First-principles data

Within r2SCAN, BaMn2HfO6 (R3, #146) is found to have a magnetization M of 0.20 μ_B/atom.